DFT results

crystal	case	theory	CBM depth below vacuum [eV]
orthorhombic BaCl₂(0 1 0)	4.7 Å thin film	PBE0@PBE	1.3